DFT results

brookite (TiO2) by r²SCAN (remark: no self-trapped carrier was found) => self-trapping energy E_ST for electrons 0.00 eV
Pb2MoO5 (C2/m) by r²SCAN => self-trapping energy E_ST for electrons 0.55 eV, electron polaron level depth (E_CBM − ε_pol) 1.55 eV, small electron polaron binding energy on a metal or metalloid site 0.55 eV
Sr3Zr2O7 (#139) by r²SCAN (remark: no self-trapped carrier was found) => self-trapping energy E_ST for electrons 0.00 eV, small electron polaron binding energy on a metal or metalloid site 0.00 eV
BaAl2Si2O8 (#147) by r²SCAN (remark: no self-trapped carrier was found) => self-trapping energy E_ST for electrons 0.00 eV